Task: estimate the AFQMC result for Na3HF2 (space group P-3m1).
Answer: cohesion energy 3.300 eV per atom

Q: What does HSE give for CdCu (space group P4/mmm)?
A: The calculated VBM–CBM gap is 0.0 eV.

Task: estimate the vdW-DF-cx result for HgIn2SeTe3 (space group P1).
Answer: cell volume per atom 34 Å³ per atom

Q: What does HSE give for Ga5Al3Sb8 (space group R3m)?
A: The cell volume per atom is 29 Å³ per atom.